Calculated properties

According to ωB97X-D3(BJ), an intermediate formed when Rh(CH2CHCH2)3 undergoes gas-phase ligand exchange with AlH(CH3)2 to yield RhH(CH2CHCH2)2 and Al(CH2CHCH2)(CH3)2 (S = 0, new bonds formed and old bonds not yet broken) has a r_Rh–C (bond cleaved in the reaction) of 2.34 Å, a rhodium-carbon bond order from Mayer analysis for the bond that the reaction breaks of 0.70, a r_Al–H (bond cleaved in the reaction) of 1.76 Å, an aluminum-hydrogen bond order from Mayer analysis for the bond that the reaction breaks of 0.37, a Rh–H distance (bond formed in the reaction) of 1.64 Å and a Mayer bond order (MBO) of the Rh–H bond created during the reaction of 0.54.

According to ωB97X-D3(BJ), an intermediate of the gas-phase ligand exchange RhCp(CO)2 + AlH3 → RhH(CO)2 + AlH2Cp (singlet, both breaking and forming bonds present, off the reaction path) has a r_Rh–C (bond cleaved in the reaction) of 2.33 Å, a rhodium-carbon bond order from Mayer analysis for the bond that the reaction breaks of 0.71, a r_Al–H (bond cleaved in the reaction) of 1.78 Å, an aluminum-hydrogen bond order from Mayer analysis for the bond that the reaction breaks of 0.37, a Rh–H distance (bond formed in the reaction) of 1.65 Å and a Mayer bond order (MBO) of the Rh–H bond created during the reaction of 0.56.

At the ωB97X-D3(BJ) level, the transition state of the gas-phase protolysis Rh(CH2CHCHCH2)Cp + HCOOH → Rh(CH2CHCHCH2)(HCOO) + CpH (on the singlet potential energy surface) shows a r_Rh–C (breaking bond) of 2.31 Å, a MBO(Rh–C) for the breaking bond of 0.82, a r_H–O (breaking bond) of 1.25 Å, a MBO(H–O) for the breaking bond of 0.43, a bond-forming Rh···O distance of 2.13 Å and a MBO(Rh···O) for the bond being formed of 0.33.

According to ωB97X-D3(BJ), gaseous Rh(CO)(PF3)⁺ (singlet, cation of: carbonyl(trifluorophosphine)rhodium) has a Rh–C interatomic distance of 1.841 Å, a Rh–P interatomic distance of 2.134 Å and a ∠C–Rh–P of 86 °.

According to ωB97X-D3(BJ), the gas-phase protolysis RhCp(CO)2 + CH3OH → Rh(CH3O)(CO)2 + CpH has a length of the first reactant's rhodium–carbon bond undergoing reaction of 2.23 Å, a BO_Mayer(Rh–C) of the reacting bond in reactant 1 of 1.68, an atomic charge of Rh in the first reactant from Hirshfeld population analysis of 0.21 e, a R_H–O (reacting bond in reactant 2) of 0.96 Å and a Mayer bond order of the reacting H-O bond in the second reactant of 0.98.

At the ωB97X-D3(BJ) level, the transition state for the gas-phase ligand-exchange reaction Rh(CH2CHCH2)3 + Al(CH3)3 → Rh(CH2CHCH2)2(CH3) + Al(CH2CHCH2)(CH3)2 (on the singlet potential energy surface) shows a r_Rh–C (breaking bond) of 2.16 Å, a MBO(Rh–C) for the breaking bond of 1.53, a r_Al–C (breaking bond) of 2.54 Å, a MBO(Al–C) for the breaking bond of 0.20, a bond-forming Rh···C distance of 2.21 Å and a MBO(Rh···C) for the bond being formed of 0.76.

According to ωB97X-D3(BJ), the gas-phase silylation TS for Rh(CH2CHCH2)3 + Si2H6 → Rh(CH2CHCH2)2(SiH3) + SiH3CH2CHCH2 (on the singlet potential energy surface) has a r_Rh–C (breaking bond) of 2.11 Å, a MBO(Rh–C) for the breaking bond of 1.42, a breaking-bond distance r(Si–Si) of 3.09 Å, a Mayer bond index of the cleaving Si–Si bond of 0.10, a bond-forming Rh···Si distance of 2.31 Å and a MBO(Rh···Si) for the bond being formed of 0.85.

According to ωB97X-D3(BJ), the gas-phase TS for protolytic formation of Rh(CH3O)(CO)2 from Rh(CH2CHCH2)(CO)2 and CH3OH with release of CH3CHCH2 (on the singlet potential energy surface) has a r_Rh–C (breaking bond) of 2.26 Å, a MBO(Rh–C) for the breaking bond of 0.65, a r_H–O (breaking bond) of 1.26 Å, a MBO(H–O) for the breaking bond of 0.36, a bond-forming Rh···O distance of 2.03 Å and a MBO(Rh···O) for the bond being formed of 0.37.

At the ωB97X-D3(BJ) level, the gas-phase ligand exchange Rh(cod)Cp + AlH3 → RhH(cod) + AlH2Cp (cod: 1,5-cyclooctadiene) shows a length of the first reactant's rhodium–carbon bond undergoing reaction of 2.22 Å, a BO_Mayer(Rh–C) of the reacting bond in reactant 1 of 1.81, an atomic charge of Rh in the first reactant from Hirshfeld population analysis of 0.35 e, a R_Al–H (reacting bond in reactant 2) of 1.59 Å, a Mayer bond order of the reacting Al-H bond in the second reactant of 0.95 and a Hirshfeld charge on Al in the second reactant of 0.49 e.

According to ωB97X-D3(BJ), the protolytic cleavage of a ligand from Rh(CH2CHCH2)3 by (CH3)2NNH2 yielding Rh(CH3N(CH3)NH)(CH2CHCH2)2 and CH3CHCH2 in the gas phase has a length of the first reactant's rhodium–carbon bond undergoing reaction of 2.13 Å, a BO_Mayer(Rh–C) of the reacting bond in reactant 1 of 1.77, an atomic charge of Rh in the first reactant from Hirshfeld population analysis of 0.39 e, a R_H–N (reacting bond in reactant 2) of 1.01 Å and a Mayer bond order of the reacting H-N bond in the second reactant of 0.99.

At the ωB97X-D3(BJ) level, the ligand-exchange pathway from Rh(CH2CHCH2)3 + BH3 to RhH(CH2CHCH2)2 + BH2CH2CHCH2 in the gas phase shows a length of the first reactant's rhodium–carbon bond undergoing reaction of 2.13 Å, a BO_Mayer(Rh–C) of the reacting bond in reactant 1 of 1.77, an atomic charge of Rh in the first reactant from Hirshfeld population analysis of 0.39 e, a R_B–H (reacting bond in reactant 2) of 1.20 Å, a Mayer bond order of the reacting B-H bond in the second reactant of 0.98 and a Hirshfeld charge on B in the second reactant of 0.18 e.

At the ωB97X-D3(BJ) level, the ligand-exchange pathway from Rh(CH2CHCH2)3 + AlH3 to RhH(CH2CHCH2)2 + AlH2(CH2CHCH2) in the gas phase shows a length of the first reactant's rhodium–carbon bond undergoing reaction of 2.13 Å, a BO_Mayer(Rh–C) of the reacting bond in reactant 1 of 1.77, an atomic charge of Rh in the first reactant from Hirshfeld population analysis of 0.39 e, a R_Al–H (reacting bond in reactant 2) of 1.59 Å, a Mayer bond order of the reacting Al-H bond in the second reactant of 0.95 and a Hirshfeld charge on Al in the second reactant of 0.49 e.

According to ωB97X-D3(BJ), the post-reaction complex of the ligand exchange Rh(CH2CHCH2)3 + SiH2I2 → Rh(CH2CHCH2)2I + SiH2ICH2CHCH2 in the gas phase (multiplicity: singlet) has a r_Rh–C (bond cleaved in the reaction) of 2.32 Å, a rhodium-carbon bond order from Mayer analysis for the bond that the reaction breaks of 0.81, a r_Si–I (bond cleaved in the reaction) of 5.28 Å, a silicon-iodine bond order from Mayer analysis for the bond that the reaction breaks of 0.00, a Rh–I distance (bond formed in the reaction) of 2.70 Å and a Mayer bond order (MBO) of the Rh–I bond created during the reaction of 0.76.

According to ωB97X-D3(BJ), the transition state of the gas-phase ligand exchange Rh(CH2CHCH2)(CO)2 + Si2H6 → RhH(CO)2 + CH2CHCH2SiH2SiH3 (singlet path, step 2 of 2) has a r_Rh–C (bond cleaved in the reaction) of 2.23 Å, a rhodium-carbon bond order from Mayer analysis for the bond that the reaction breaks of 0.99, a r_Si–H (bond cleaved in the reaction) of 3.05 Å, a silicon-hydrogen bond order from Mayer analysis for the bond that the reaction breaks of 0.00, a Rh–H distance (bond formed in the reaction) of 1.58 Å and a Mayer bond order (MBO) of the Rh–H bond created during the reaction of 0.80.